First-principles data

crystal, case, functional, remark, activation barrier from the adsorbed state [eV], saddle-point energy relative to the isolated reactants [eV]
OH-terminated amorphous SiO2 (4.1 OH nm⁻²), "reaction O-H* + Si3H8 → O-SiH(SiH3)2* + H2, supercell area of 1.45 nm²", r2SCAN+rVV10, this method missed its lab check on barriers; one patch of a glass that a learned potential made; the slab has a lower form, 1.65, 1.00